r2SCAN ΔSCF on r2SCAN+rVV10 geometries predicts that a C atom (in C8H18MoN2; bonded to 3 H and C; one of 6 alike) of the adsorbed product of the step O-H* + O-Mo(NtBu)2(NMe2)* → (O)2Mo(NtBu)2* + HNMe2 (earlier: Mo(NtBu)2(NMe2)2 binds at O-H and loses NMe2 as HNMe2) on a-SiO2 functionalized with OH at 4.1 groups/nm² (coverage 0.69 per nm²) (remark: its lab check passed, but had no case like this; one small patch, and a learned potential made the glass; the surface is metastable, as it has a lower form; the product may have lower forms) has an E_B(C 1s) (adsorbate-free surface E_vac = 0, calibrated to one experimental line) of 289.99 eV.
r2SCAN ΔSCF on r2SCAN+rVV10 geometries gives a C atom (bonded to 3 H and N; one of 10 alike) of intact adsorbed Ta(NMe2)5 on bare Si(100) p(2×2) surface with tilted dimers (coverage 0.85 per nm²) (remark: its lab check passed, but had no case like this; partly dissociated, with a bond stretched by over 18%; at best metastable, as a reacted form is lower) an E_B(C 1s) (adsorbate-free surface E_vac = 0, calibrated to one experimental line) of 291.84 eV.